clean Ru(0001), reaction Ru(tmm)(CO)3 → C7H5O3Ru* + H* (by C-H scission; Ru(tmm)(CO)3 = tricarbonyl(trimethylenemethane)ruthenium) at a full inhibitor layer of octylphosphonic acid (bound by OctPO3H2 → PC8H18O3* + ½ H2; 5.7 per nm²), less one molecule per cell,, lateral cell area: 1.57 nm²
functional: r²SCAN+rVV10
remark: not checked against measurements; from a constrained structure, not a true saddle; the reference layer relaxed to a lower form
apparent barrier (transition state vs. separated reactants): 2.89 eV
activation barrier relative to the adsorbed state: 3.47 eV
shift of the transition-state energy by the inhibitor, inhibited less uninhibited surface, each at its best site: 6.52 eV

TiN(100) (clean surface), reaction [C2F3O2]* + Mo(CO)6 → [C2F3O2]Mo(CO)5* + CO at a full inhibitor layer of CF3COOH (bound by CF3COOH → C2O2F3* + ½ H2; 5.6 per nm²), lateral cell area: 1.78 nm²
functional: rev-vdW-DF2//r²SCAN+rVV10
remark: not checked against measurements; from a constrained structure, not a true saddle
apparent barrier (transition state vs. separated reactants): 7.01 eV
activation barrier relative to the adsorbed state: 7.26 eV

amorphous HfO2 surface with 6.7 F atoms per nm², MoO2Cl2 adsorbed on a full inhibitor layer of butanethiol (bound by BuSH + F* → C4H9S* + HF; 4.2 per nm²), less one molecule per cell,, lateral cell area: 1.19 nm²
functional: transition-state theory on HSE06-D3(BJ)//r²SCAN+rVV10
remark: not checked against measurements; one patch of a glass that a learned potential made; the slab has a lower form; with estimated vibrations
activation energy for molecular desorption from the Arrhenius equation at 400 °C: 1.03 eV
log10(k_des/s⁻¹) for molecular desorption at 250 °C: 8.0
log10(k_des/s⁻¹) for molecular desorption at 400 °C: 10.2
log10(k_des/s⁻¹) for molecular desorption at 550 °C: 11.6

clean Cu(111), reaction Ta(NMe2)5 → Ta(NMe2)4* + NMe2* (Ta(NMe2)5 = pentakis(dimethylamido)tantalum) at a full inhibitor layer of aniline (bound by aniline → C6H6N* + ½ H2; 5.4 per nm²), lateral cell area: 1.48 nm²
functional: r²SCAN+rVV10
remark: not checked against measurements; a product has no bond to the surface, and might desorb; a surface atom is drawn up, over an unknown barrier
reaction energy before product desorption, relative to the separated reactants: 2.13 eV

clean W(110), reaction C5H14NSi* + H2 → SiMe3(NMe2) + H* at a full inhibitor layer of (dimethylamino)trimethylsilane (bound by SiMe3(NMe2) → SiC5H14N* + ½ H2; 2.0 per nm²), supercell area 1.48 nm², p_gas = 10 Pa
functional: transition-state theory on optB88-vdW//r²SCAN+rVV10
remark: r2SCAN+rVV10 missed its lab check on layers' densities and losses; the loss may only thin the layer; the saddle may be that of another motion
log10 of the net rate per site in s⁻¹ at 150 °C, ignoring competing reactions: -4.0
log10 of the net rate per site in s⁻¹ at 250 °C, ignoring competing reactions: -0.6
log10 of the net rate per site in s⁻¹ at 350 °C, ignoring competing reactions: 1.1
log10 of the net rate per site in s⁻¹ at 450 °C, ignoring competing reactions: 1.6

methylated amorphous SiO2 (a model of SiOCH), with 2.8 Si-CH3 and 1.4 OH per nm², HCl adsorbed on a full inhibitor layer of acetic acid (bound by AcOH + OH* → C2H3O2* + H2O; 0.7 per nm²), 1.45 nm² cell
functional: ωB97M-V//r²SCAN+rVV10
remark: r2SCAN+rVV10 missed its lab check on layers' densities and losses; one patch of a glass that a learned potential made; the slab may have a lower form
energy of molecular adsorption, with negative values meaning bound: -0.36 eV

Mo(110), with half a layer of O in threefold hollows (2×1), MoO2Cl2 adsorbed on a full inhibitor layer of butanethiol (bound by BuSH → C4H9S* + ½ H2; 5.0 per nm²), less one molecule per cell,, 1.82 nm² cell
functional: r²SCAN+rVV10
remark: not checked against measurements; the reference layer relaxed to a lower form
energy of molecular adsorption, with negative values meaning bound: -0.67 eV

clean Rh(111), reaction MoOCl4 → MoCl4* + O*, lateral cell area: 0.99 nm²
functional: optB88-vdW//r²SCAN+rVV10
remark: r2SCAN+rVV10 missed its lab check on barriers; a lower path may exist; its electronic state is in doubt; r2SCAN+rVV10's magnetism here may be an artefact
apparent barrier (transition state vs. separated reactants): -2.36 eV

Si(100)-(2×1), with one H on each dimer atom, carrying the product of MoOF4 → MoOF4* (with new covalent bonds, with further changes of bonds), reaction MoF4(μ-O)* + H2 → MoHF3(μ-O)* + HF, 1.18 nm² cell, gas at 10 Pa
functional: transition-state theory on r²SCAN+rVV10
remark: not checked against measurements; a higher saddle may lie on the way; other bonds change too; the precursor's own reaction is doubtful; the saddle may be that of another motion
kB T² d ln k/dT for the reaction from the adsorbed state at 250 °C: 0.85 eV
log10 of the prefactor of the reaction from the adsorbed state in s⁻¹ at 250 °C: 13.7
base-10 logarithm of the unimolecular rate constant from the adsorbed state in s⁻¹ at 250 °C: 5.5
log10 of the backward rate constant (s⁻¹) at 250 °C: 11.5
log10 of the reaction probability at 250 °C: -8.2

non-crystalline Si3N4 with 4.3 surface NH2 and 4.3 surface NH per square nanometer, tetrakis(dimethylamido)hafnium adsorbed on a full inhibitor layer of 1,2-ethanedithiol (bound by ethanedithiol + NH2* → C2H5S2* + NH3; 3.4 per nm²), less one molecule per cell,, lateral cell area: 1.16 nm²
functional: ωB97M-V//r²SCAN+rVV10
remark: not checked against measurements; one patch of a glass that a learned potential made; the reference layer relaxed to a lower form; the slab has a lower form
energy of molecular adsorption, with negative values meaning bound: -1.10 eV